Calculated properties

formula & space group & method & B0 [GPa] \\
\hline
OsRh₂Ir₂Pt & P4mm & r2SCAN meta-GGA & 330 \\
RbHfO₃ & Pm-3m & r2SCAN meta-GGA & 146 \\
Mn₂Ga₂C & P6₃/mmc & r2SCAN meta-GGA & 119 \\
NiTiO3 & R3c & r2SCAN+U & 198 \\
Rb₂ZnBe₂Te₄ & Ibam & r2SCAN+rVV10 & 25 \\
ZnInGaO₄ & P2/m & r2SCAN+rVV10 & 182 \\
LiPt₃ & Cmmm & r2SCAN meta-GGA & 206 \\
Lu₃Mg₂GaGe₂O₁₂ & P1 & r2SCAN meta-GGA & 195 \\
AgPd₇S₈ & P2/m & r2SCAN meta-GGA & 120 \\
HfZr₃C₄ & R-3m & r2SCAN meta-GGA & 234 \\
Cu₁₆Cd₈Sn₇MoTe₂₄Se₇Br & Cm & r2SCAN+rVV10 & 51 \\
CuCd(OH)Cl₂ & P-3m1 & r2SCAN+rVV10 & 30 \\
Y₄Ta₃C₇ & R-3m & r2SCAN meta-GGA & 203 \\
In₃Ga₃Al₂As₈ & I-43m & r2SCAN+rVV10 & 69 \\
MgSc₂HfTe₆ & Fdd2 & r2SCAN+rVV10 & 42 \\
LiMgInS3 & Imm2 & r2SCAN+rVV10 & 67 \\
Ag₄ZnGa₃O₈ & R-3m & r2SCAN meta-GGA & 155 \\
TiVO₄ & P2/m & r2SCAN+U & 173 \\
MgGa3As3Te & R3m & r2SCAN+rVV10 & 61 \\
Ca₂OSe & Pmmm & r2SCAN meta-GGA & 69 \\
Zr₉C₆As₄ & C2/m & r2SCAN meta-GGA & 170 \\
Sr₁₀La₂Cu₃O₆N₆ & Immm & r2SCAN meta-GGA & 90 \\
KVO₂(OH)₂ & P2₁ & r2SCAN meta-GGA & 19 \\
Sc₂In₂S & R-3m & r2SCAN+rVV10 & 71 \\
Tl₃NbS₄ & I-43m & r2SCAN+rVV10 & 28 \\
Rb₂SiBr₄ & P2₁/m & r2SCAN meta-GGA & 10 \\
Li₂CoN & C2/m & r2SCAN meta-GGA & 60 \\
SrPtZn & Pnma & r2SCAN meta-GGA & 73 \\
Li₂₃Zr₁₂N₂₃ & P1 & r2SCAN meta-GGA & 135 \\
Mg₂InSbO₆ & R3 & r2SCAN meta-GGA & 167 \\
AgBe₂AlTe₄ & I-4 & r2SCAN+rVV10 & 56 \\
CsNi₃Sc₁₂Ge₃Te₁₂ & P-62m & r2SCAN meta-GGA & 33 \\